Computed values

AlB2-type zirconium diboride (space group P6/mmm, No. 191), Nb-on-Zr substitution, 1 in 8 | AM05 (remark: doubtful: it includes the strain energy of another functional's geometry) | substitution energy E$_{sub}$: 0.86 eV
RuFeP2 (space group Pmc21), neutral N interstitial, 32-atom cell | PBEsol+DMFT | long-time d-shell moment in the paramagnet (maximum over sites): 0.347 Bohr magnetons | largest instantaneous d-shell moment m$_{inst}$: 1.646 Bohr magnetons
vacancy-ordered double perovskite rubidium hexabromopalladate | TASK | calculated minimum direct band gap: 1.213 eV
ordered Hf$_{2}$BiSb$_{0.5}$P$_{0.5}$ (space group P$\bar{3}$m1, No. 164), Ag-on-Sb substitution, 1 in 4 | GGA-PBEsol (remark: doubtful) | substitution energy E$_{sub}$: 1.85 eV
ordered In$_{4.5}$Ga$_{0.5}$Pb (space group Pmmm, No. 47) | GGA-PBEsol (remark: doubtful: the k-mesh, or the interpolation on it, may be too coarse) | mean density of states in a window of roughly ±0.4 eV centred on E$_{F}$: 0.403 states/eV per atom
GeTiSe$_{3}$ (space group R$\bar{3}$, No. 148), sheet, 2 layers | HSE | calculated E$_{g}$: 0.66 eV
ordered Hf$_{0.75}$Ti$_{0.25}$O$_{2}$ (space group Pm, No. 6), P-on-O substitution (site 4 of 8), 1 in 32 | r²SCAN | net spin magnetisation per cell: 1 Bohr magnetons | largest local spin magnetic moment μ$_{spin}$: 0.355 Bohr magnetons
D022 vanadium trialuminide, Bi-on-Al substitution (site 1 of 2), 1 in 27 | HSE (remark: doubtful: the average over energy may be far from the value at the Fermi level itself, and can even change the other way) | mean density of states in a window of roughly ±0.4 eV centred on E$_{F}$: 0.198 states/eV per atom